monoclinic Ca3 F7 (space group C2/m); r2SCAN; rms displacement of Ca along the a axis at 298 K: 0.087 Å; rms displacement u_rms of Ca along [010] at T = 298 K: 0.083 Å; square root of the c-axis mean-square displacement (MSD) of Ca at 298 K: 0.104 Å; rms displacement of F along the a axis at 298 K: 0.103 Å; rms displacement u_rms of F along [010] at T = 298 K: 0.107 Å; square root of the c-axis mean-square displacement (MSD) of F at 298 K: 0.119 Å
monoclinic Al1 Na1 O8 W2 (space group C2/c); r2SCAN; rms displacement of W along the a axis at 298 K: 0.074 Å; rms displacement u_rms of W along [010] at T = 298 K: 0.080 Å; square root of the c-axis mean-square displacement (MSD) of W at 298 K: 0.096 Å; rms displacement of O along the a axis at 298 K: 0.115 Å; rms displacement u_rms of O along [010] at T = 298 K: 0.113 Å; square root of the c-axis mean-square displacement (MSD) of O at 298 K: 0.124 Å
rhombohedral Fe1 Mg2 O6 Pt1 (space group R3); r2SCAN+U; square root of the c-axis mean-square displacement (MSD) of Mg at 298 K: 0.075 Å; rms vibrational amplitude of magnesium in a direction perpendicular to c at 298 K: 0.072 Å; square root of the c-axis mean-square displacement (MSD) of Fe at 298 K: 0.068 Å; rms vibrational amplitude of iron in a direction perpendicular to c at 298 K: 0.065 Å; square root of the c-axis mean-square displacement (MSD) of Pt at 298 K: 0.054 Å; rms vibrational amplitude of platinum in a direction perpendicular to c at 298 K: 0.050 Å
monoclinic Ca5 Mn1 P4 (space group Cm); r2SCAN; rms displacement of P along the a axis at 298 K: 0.101 Å; rms displacement u_rms of P along [010] at T = 298 K: 0.090 Å; square root of the c-axis mean-square displacement (MSD) of P at 298 K: 0.115 Å
ZnGa4As4S (space group R3m); r2SCAN; square root of the c-axis mean-square displacement (MSD) of Zn at 298 K: 0.096 Å; rms vibrational amplitude of zinc in a direction perpendicular to c at 298 K: 0.114 Å; square root of the c-axis mean-square displacement (MSD) of Ga at 298 K: 0.095 Å; rms vibrational amplitude of gallium in a direction perpendicular to c at 298 K: 0.094 Å; square root of the c-axis mean-square displacement (MSD) of As at 298 K: 0.087 Å; rms vibrational amplitude of arsenic in a direction perpendicular to c at 298 K: 0.089 Å
gamma-Sr2GeSe4; r2SCAN+rVV10; rms displacement of Se along the a axis at 298 K: 0.117 Å; rms displacement u_rms of Se along [010] at T = 298 K: 0.121 Å; square root of the c-axis mean-square displacement (MSD) of Se at 298 K: 0.115 Å
BaAl2SiS6 (space group P1); r2SCAN; rms displacement of Si along the a axis at 298 K: 0.091 Å; rms displacement u_rms of Si along [010] at T = 298 K: 0.092 Å; square root of the c-axis mean-square displacement (MSD) of Si at 298 K: 0.098 Å; rms displacement of S along the a axis at 298 K: 0.109 Å; rms displacement u_rms of S along [010] at T = 298 K: 0.105 Å; square root of the c-axis mean-square displacement (MSD) of S at 298 K: 0.106 Å
Cu2AuInS4 (space group I-42m); r2SCAN; square root of the c-axis mean-square displacement (MSD) of S at 298 K: 0.118 Å; rms vibrational amplitude of sulfur in a direction perpendicular to c at 298 K: 0.117 Å
orthorhombic Cs1 S4 Si1 Sm1 (space group P212121); r2SCAN+rVV10; rms displacement of Cs along the a axis at 298 K: 0.208 Å; rms displacement u_rms of Cs along [010] at T = 298 K: 0.140 Å; square root of the c-axis mean-square displacement (MSD) of Cs at 298 K: 0.124 Å; rms displacement of Sm along the a axis at 298 K: 0.098 Å; rms displacement u_rms of Sm along [010] at T = 298 K: 0.104 Å; square root of the c-axis mean-square displacement (MSD) of Sm at 298 K: 0.108 Å
monoclinic Co1 Ni1 O6 Te2 (space group C2); r2SCAN+U; rms displacement of Te along the a axis at 298 K: 0.087 Å; rms displacement u_rms of Te along [010] at T = 298 K: 0.093 Å; square root of the c-axis mean-square displacement (MSD) of Te at 298 K: 0.103 Å; rms displacement of O along the a axis at 298 K: 0.106 Å; rms displacement u_rms of O along [010] at T = 298 K: 0.118 Å; square root of the c-axis mean-square displacement (MSD) of O at 298 K: 0.115 Å
orthorhombic S3 Sr1 Te1 (space group Pna21); r2SCAN+rVV10; rms displacement of Sr along the a axis at 298 K: 0.119 Å; rms displacement u_rms of Sr along [010] at T = 298 K: 0.144 Å; square root of the c-axis mean-square displacement (MSD) of Sr at 298 K: 0.159 Å; rms displacement of Te along the a axis at 298 K: 0.108 Å; rms displacement u_rms of Te along [010] at T = 298 K: 0.115 Å; square root of the c-axis mean-square displacement (MSD) of Te at 298 K: 0.117 Å
monoclinic Cu1 Ga1 Se3 Zn1 (space group Cm); r2SCAN; rms displacement of Cu along the a axis at 298 K: 0.127 Å; rms displacement u_rms of Cu along [010] at T = 298 K: 0.125 Å; square root of the c-axis mean-square displacement (MSD) of Cu at 298 K: 0.131 Å; rms displacement of Zn along the a axis at 298 K: 0.116 Å; rms displacement u_rms of Zn along [010] at T = 298 K: 0.115 Å; square root of the c-axis mean-square displacement (MSD) of Zn at 298 K: 0.115 Å
rhombohedral Al2 As2 Ca1 O7 (space group R32); r2SCAN; square root of the c-axis mean-square displacement (MSD) of O at 298 K: 0.113 Å; rms vibrational amplitude of oxygen in a direction perpendicular to c at 298 K: 0.101 Å
monoclinic Cd1 Cu2 S3 Si1 Te1 (space group Cm); r2SCAN; rms displacement of S along the a axis at 298 K: 0.098 Å; rms displacement u_rms of S along [010] at T = 298 K: 0.099 Å; square root of the c-axis mean-square displacement (MSD) of S at 298 K: 0.095 Å
tetragonal Cu1 Ga1 Se4 Sn1 (space group I-4); r2SCAN+rVV10; square root of the c-axis mean-square displacement (MSD) of Cu at 298 K: 0.132 Å; rms vibrational amplitude of copper in a direction perpendicular to c at 298 K: 0.130 Å; square root of the c-axis mean-square displacement (MSD) of Ga at 298 K: 0.105 Å; rms vibrational amplitude of gallium in a direction perpendicular to c at 298 K: 0.105 Å; square root of the c-axis mean-square displacement (MSD) of Sn at 298 K: 0.095 Å; rms vibrational amplitude of tin in a direction perpendicular to c at 298 K: 0.108 Å
MgCd4Te5 (space group R3m); r2SCAN+rVV10; square root of the c-axis mean-square displacement (MSD) of Mg at 298 K: 0.152 Å; rms vibrational amplitude of magnesium in a direction perpendicular to c at 298 K: 0.147 Å; square root of the c-axis mean-square displacement (MSD) of Cd at 298 K: 0.166 Å; rms vibrational amplitude of cadmium in a direction perpendicular to c at 298 K: 0.161 Å; square root of the c-axis mean-square displacement (MSD) of Te at 298 K: 0.144 Å; rms vibrational amplitude of tellurium in a direction perpendicular to c at 298 K: 0.140 Å
CsBiNb2O7 (space group Pmc21); r2SCAN; rms displacement of Nb along the a axis at 298 K: 0.077 Å; rms displacement u_rms of Nb along [010] at T = 298 K: 0.066 Å; square root of the c-axis mean-square displacement (MSD) of Nb at 298 K: 0.066 Å; rms displacement of O along the a axis at 298 K: 0.102 Å; rms displacement u_rms of O along [010] at T = 298 K: 0.097 Å; square root of the c-axis mean-square displacement (MSD) of O at 298 K: 0.098 Å
monoclinic Cd2 Mg1 Te3 (space group Cc); r2SCAN+rVV10; rms displacement of Mg along the a axis at 298 K: 0.144 Å; rms displacement u_rms of Mg along [010] at T = 298 K: 0.144 Å; square root of the c-axis mean-square displacement (MSD) of Mg at 298 K: 0.145 Å; rms displacement of Cd along the a axis at 298 K: 0.155 Å; rms displacement u_rms of Cd along [010] at T = 298 K: 0.154 Å; square root of the c-axis mean-square displacement (MSD) of Cd at 298 K: 0.155 Å
β-Li3PO4 (space group Pmn21); r2SCAN; rms displacement of Li along the a axis at 298 K: 0.102 Å; rms displacement u_rms of Li along [010] at T = 298 K: 0.102 Å; square root of the c-axis mean-square displacement (MSD) of Li at 298 K: 0.107 Å; rms displacement of P along the a axis at 298 K: 0.069 Å; rms displacement u_rms of P along [010] at T = 298 K: 0.068 Å; square root of the c-axis mean-square displacement (MSD) of P at 298 K: 0.068 Å
rhombohedral Mg2 Mn1 O6 W1 (space group R3); r2SCAN+U; square root of the c-axis mean-square displacement (MSD) of O at 298 K: 0.078 Å; rms vibrational amplitude of oxygen in a direction perpendicular to c at 298 K: 0.074 Å
tetragonal La1 N4 P1 Zn2 (space group I-42m); r2SCAN; square root of the c-axis mean-square displacement (MSD) of La at 298 K: 0.076 Å; rms vibrational amplitude of lanthanum in a direction perpendicular to c at 298 K: 0.065 Å; square root of the c-axis mean-square displacement (MSD) of Zn at 298 K: 0.082 Å; rms vibrational amplitude of zinc in a direction perpendicular to c at 298 K: 0.069 Å; square root of the c-axis mean-square displacement (MSD) of P at 298 K: 0.059 Å; rms vibrational amplitude of phosphorus in a direction perpendicular to c at 298 K: 0.052 Å
HgCd3S4 (space group Pmn21); r2SCAN+rVV10; rms displacement of S along the a axis at 298 K: 0.127 Å; rms displacement u_rms of S along [010] at T = 298 K: 0.127 Å; square root of the c-axis mean-square displacement (MSD) of S at 298 K: 0.128 Å
tetragonal As1 La2 O2 P1 Pd2 (space group P4mm); r2SCAN; square root of the c-axis mean-square displacement (MSD) of P at 298 K: 0.109 Å; rms vibrational amplitude of phosphorus in a direction perpendicular to c at 298 K: 0.094 Å; square root of the c-axis mean-square displacement (MSD) of O at 298 K: 0.096 Å; rms vibrational amplitude of oxygen in a direction perpendicular to c at 298 K: 0.080 Å
monoclinic Ge1 P1 Sb1 (space group Pm); r2SCAN+rVV10; rms displacement of P along the a axis at 298 K: 0.089 Å; rms displacement u_rms of P along [010] at T = 298 K: 0.093 Å; square root of the c-axis mean-square displacement (MSD) of P at 298 K: 0.110 Å
orthorhombic Au1 La1 O1 Te1 (space group Cmme); r2SCAN; rms displacement of La along the a axis at 298 K: 0.074 Å; rms displacement u_rms of La along [010] at T = 298 K: 0.077 Å; square root of the c-axis mean-square displacement (MSD) of La at 298 K: 0.089 Å; rms displacement of Au along the a axis at 298 K: 0.156 Å; rms displacement u_rms of Au along [010] at T = 298 K: 0.143 Å; square root of the c-axis mean-square displacement (MSD) of Au at 298 K: 0.128 Å
Fe(SO4)F (space group C2/c); r2SCAN+U; rms displacement of O along the a axis at 298 K: 0.109 Å; rms displacement u_rms of O along [010] at T = 298 K: 0.097 Å; square root of the c-axis mean-square displacement (MSD) of O at 298 K: 0.108 Å; rms displacement of F along the a axis at 298 K: 0.119 Å; rms displacement u_rms of F along [010] at T = 298 K: 0.109 Å; square root of the c-axis mean-square displacement (MSD) of F at 298 K: 0.119 Å
Cu2HgGeSe2S2 (space group Fmm2); r2SCAN; rms displacement of S along the a axis at 298 K: 0.101 Å; rms displacement u_rms of S along [010] at T = 298 K: 0.102 Å; square root of the c-axis mean-square displacement (MSD) of S at 298 K: 0.106 Å
monoclinic Cu2 Hg1 S2 Se2 Sn1 (space group C2); r2SCAN; rms displacement of Sn along the a axis at 298 K: 0.098 Å; rms displacement u_rms of Sn along [010] at T = 298 K: 0.103 Å; square root of the c-axis mean-square displacement (MSD) of Sn at 298 K: 0.103 Å; rms displacement of Se along the a axis at 298 K: 0.111 Å; rms displacement u_rms of Se along [010] at T = 298 K: 0.109 Å; square root of the c-axis mean-square displacement (MSD) of Se at 298 K: 0.108 Å
orthorhombic Cd1 Cu2 Se2 Sn1 Te2 (space group Fmm2); r2SCAN+rVV10; rms displacement of Se along the a axis at 298 K: 0.112 Å; rms displacement u_rms of Se along [010] at T = 298 K: 0.118 Å; square root of the c-axis mean-square displacement (MSD) of Se at 298 K: 0.113 Å
monoclinic As3 Sb1 Si2 Zn2 (space group C2); r2SCAN; rms displacement of Zn along the a axis at 298 K: 0.105 Å; rms displacement u_rms of Zn along [010] at T = 298 K: 0.104 Å; square root of the c-axis mean-square displacement (MSD) of Zn at 298 K: 0.104 Å; rms displacement of Si along the a axis at 298 K: 0.084 Å; rms displacement u_rms of Si along [010] at T = 298 K: 0.086 Å; square root of the c-axis mean-square displacement (MSD) of Si at 298 K: 0.086 Å
monoclinic In1 Sb1 Se1 (space group Cm); r2SCAN+rVV10; rms displacement of In along the a axis at 298 K: 0.150 Å; rms displacement u_rms of In along [010] at T = 298 K: 0.121 Å; square root of the c-axis mean-square displacement (MSD) of In at 298 K: 0.126 Å; rms displacement of Sb along the a axis at 298 K: 0.152 Å; rms displacement u_rms of Sb along [010] at T = 298 K: 0.142 Å; square root of the c-axis mean-square displacement (MSD) of Sb at 298 K: 0.198 Å
monoclinic Mn1 Rh1 Se4 Ti1 (space group Cm); r2SCAN; rms displacement of Ti along the a axis at 298 K: 0.093 Å; rms displacement u_rms of Ti along [010] at T = 298 K: 0.094 Å; square root of the c-axis mean-square displacement (MSD) of Ti at 298 K: 0.084 Å; rms displacement of Se along the a axis at 298 K: 0.093 Å; rms displacement u_rms of Se along [010] at T = 298 K: 0.087 Å; square root of the c-axis mean-square displacement (MSD) of Se at 298 K: 0.088 Å